Calculated properties

HSE predicts that a defect pair of Li in an interstitial position and Si-site Mg (Liᵢ–Mg_Si) in alpha-quartz silica (M_tot = 1 μ_B at q = 0, M_tot = 0 μ_B at q = -1) (remark: such energies were too low in their lab check) has a vertical photoluminescence energy for electron capture at charge 0 of 4.33 eV, a vertical photoionization energy for electron emission from charge state -1 of 6.80 eV, an Eem^vert (h⁺ capture, initial q = -1) of 1.02 eV and a Franck-Condon photoionization energy for hole release from charge 0 of 3.49 eV. r²SCAN+rVV10 predicts that a C atom (in C3H7O; bonded to 3 H and C; one of 2 alike) of reacted iPrOH (split into C3H7O (on Hf) and H (on O)) on clean monoclinic HfO₂(001) surface (coverage = 0.95/nm2) (remark: the surface is metastable, as it has a lower form; other products may be lower) has a C–H bond length of 1.09 angstrom, a bond distance R(C–C) of 1.52 angstrom and a vertical offset Δz from the highest non-H atom of the pre-adsorption surface of 2.6 angstrom.